Computed values

A Zn atom (bonded to 4 O; to 5 O without the defect; 2.24 Å from the defect) at an O vacancy holding one H (charge +1; as H on metal; the missing O was bonded to 3 In and 1 Zn; nearest metals In at 2.0 Å, Zn at 2.2 Å, In at 2.2 Å, In at 2.7 Å and Zn at 3.3 Å) in amorphous indium zinc oxide with an atomic In:Zn ratio of 2:1 was studied in r²SCAN (remark: such values missed their lab check; a learned potential made the glass), where its ⁶⁷Zn NMR quadrupolar coupling parameter C_Q equals 26.7 MHz and its EFG asymmetry parameter η equals 0.83.

An O atom (neighbours In at 2.03 Å (which has 5 O), In at 2.13 Å (5 O), In at 2.20 Å (6 O); 2.76 Å from the defect) at an O vacancy (charge +2; the missing O was bonded to 1 In and 1 Ga; nearest metals In at 2.3 Å, Zn at 2.9 Å, Ga at 3.1 Å, In at 3.2 Å and In at 3.3 Å) in melt-quenched amorphous InGaZnO4 (quench rate 3 K/ps) was studied in r²SCAN (remark: not checked against measurements; a learned potential made the glass; includes a lasting rearrangement of the glass; without the cell's charged background, about 0.2 eV higher per unit of positive charge; with the core hole its sign may differ), where its initial-state chemical shift of the O 1s binding energy from its mean in the defect-free film equals 0.10 eV and its change in the atom's initial-state O 1s binding energy on introducing the defect equals 0.61 eV.

Within one-shot HSE06 on r²SCAN+rVV10 orbitals and geometries, a T-phase (P42/nmc) Hf0.5Zr0.5O2 (101) film with 6 layers of metal ions and vacuum on both sides (indexed on a 3.6 × 3.6 × 5.2 Å cell, Hf and Zr in alternate planes, bare, doped with 1 La for Hf and 1 F for O per 45 Å² cell, dopants in the middle layers) (remark: not checked against measurements; the doped film is only metastable) is found to have a solution energy of La taking up hexagonal La2O3 and HF and giving off monoclinic HfO2 and H2O of -0.866 eV per La.

One impact of a neutral 25 eV Ar atom on adsorbate-free Al(100) (incident perpendicular to a 0 K slab, targeted 0.1 Å from the uppermost Al atom, undeflected path passing 0.10 Å from a top Al atom and 1.90 Å from one 2.1 Å below the top) was studied in r²SCAN molecular dynamics (remark: not checked against measurements; one trajectory, not a mean), where its number of unrestored bonds in the slab between the remaining atoms, after relaxing equals 11 and its post-relaxation number of new bonds between the remaining slab atoms equals 7.

Within r²SCAN molecular dynamics, the recoil ejection of Ru from the surface of Ru(0001), with a quarter layer of O in hcp hollows (2×2) (kick along the outward normal to Ru, 9 Ru-Ru bonds to the surface, 1.23 Å below the highest atom, 1.01 nm² cell at 0 K) (remark: this method missed its lab check on differences between elements' cohesive energies) is found to have a threshold recoil energy of 7.70 eV and a recoil threshold in units of the frozen-atom removal energy of 1.03.

the gas-phase dissociation W(CO)5(py)⁺ → W(CO)4(py)⁺ + CO (py: pyridine) was studied in ωB97M-V//ωB97X-D3(BJ) (remark: not checked against measurements; far from the other functionals), where its 0 K dissociation energy equals 1.59 eV.

[WCl2(OH)2(H2O)2](aq) (spin-1 octahedral complex) was studied in B3LYP-D4/C-PCM with no outer waters, where its bond distance between W and Cl equals 2.436 Å, its W–O distance to the hydroxido ligand equals 1.924 Å and its W–O(water) bond distance equals 2.196 Å.

An O atom (bonded to 3 Ga at 1.86 to 1.92 Å) in amorphous multicomponent oxide with In, Ga and Zn cations in a mole ratio of 1:2:1 (quenched sample no. 6, free of defects) was studied in LAK on r²SCAN geometries (remark: such values missed their lab check; a learned potential made the glass), where its C_Q (e²qQ/h) of ¹⁷O equals 5.84 MHz.